First-principles data

- zincite (zinc(II) oxide), S_O–S_O pair, charge +1, spin 1/2, about Cs symmetry, nucleus: Zn with 3 O at 1.94 to 1.95 Å and 1 S at 2.28 Å, 2.28 Å from the atom with the most spin, mean of 2 alike: DD-PBE0 on HSE06 geometries (remark: this charge is never the stable one; the isotropic part lacks core polarization) isotropic hyperfine coupling constant of ⁶⁷Zn -6.36 MHz, axial hyperfine parameter b(⁶⁷Zn) (where A∥ = a + 2b) -0.58 MHz